Computed values

Na4C4PN3 (#42) / DFT (r2SCAN) (remark: doubtful: the cell and its end members may not have kept one structure) / mixing energy relative to NaCN and NaCP in the Pmmn structure 56.26 meV per atom